Calculated properties

compound  space group  system  functional  calculated E_gap [eV]
Fe1 Ni1 P1  P-62m  fixed FeNiAs cell  TPSS  0.00
Ag1 H5 Rb4  R-3m  fixed Rb₄KH₅ cell  DFT-r2SCAN  1.29
C₂₀H₂₀AsF₆O₄S₁₂  P-1  P = 4 GPa  PBEsol+D3(BJ)  0.00
N8 Sc3 Ti5  R-3m  uniaxially strained by +2% along [1-100], zero transverse strain  DFT-PBEsol  0.00
Cl1 Fe1 K1 O6  P312  P = 5 GPa  B1WC  2.41
Cu1 Pt2 Ta1  P4/mmm  -  DFT-HSE06  0.00
Cl6 Ge1 Pb2  C2/m  fixed Pb₂GeBr₆ cell  DFT-HSE06  3.28
As1 Li3 S1 Se3  Cm  -  DFT-PBEsol  1.43